Computed values

bare W(110), one impact of a neutral 25 eV F atom, incident along the normal, aimed at a point 0.1 Å from the highest W atom, on a line that passes 0.10 Å from W at the top and 1.48 Å from W 2.1 Å below the top, slab at 0 K, depths below the host's highest atom, negative above it
functional: r2SCAN molecular dynamics
remark: the pseudopotentials make the closest collision's repulsion too high; one trajectory, not a mean
distance from the projectile to the nearest atom at 0.5 fs: 3.11 Å
distance from the projectile to the nearest atom at 4.3 fs: 2.48 Å
distance from the projectile to the nearest atom at 8 fs: 1.85 Å
distance from the projectile to the nearest atom at 12.7 fs: 1.19 Å
distance from the projectile to the nearest atom at 13.4 fs: 1.18 Å
distance from the projectile to the nearest atom at 18.9 fs: 1.93 Å

Si(100)-(2×1) with Br-saturated dimers (1 Br on each dimer Si), one impact of a neutral 50 eV Ar atom, incident at 75° from the normal, on a line that passes 1.68 Å from Br 2.1 Å above the top and 0.29 Å from Br 2.1 Å above the top, slab at 0 K, depths below the host's highest atom, negative above it
functional: r2SCAN molecular dynamics
remark: one trajectory, not a mean
distance from the projectile to the nearest atom at 124.9 fs: 4.13 Å

clean (111) surface of platinum, one impact of a neutral 6.8 eV Xe atom, approach at 30° from perpendicular, extrapolated incoming path passing two first-layer Pt atoms at 0.85 and 1.93 Å, target temperature 0 K, depth increasing inward from the highest host atom
functional: r2SCAN molecular dynamics
remark: one trajectory, not a mean
distance from the projectile to the nearest atom at 160.5 fs: 2.83 Å
distance from the projectile to the nearest atom at 196.5 fs: 3.25 Å
distance from the projectile to the nearest atom at 232.5 fs: 3.74 Å
distance from the projectile to the nearest atom at 268.5 fs: 4.17 Å
distance from the projectile to the nearest atom at 304.5 fs: 4.63 Å